## monoclinic Ag3BaSb2 in C2/m, monoclinic
r2SCAN+rVV10 results
mean interband ε″ (800–2500 nm): 12

## Ga7S10 in R32
DFT (r2SCAN) results
mean Ga Bader volume: 12.7 Å³
mean S Bader volume: 29.4 Å³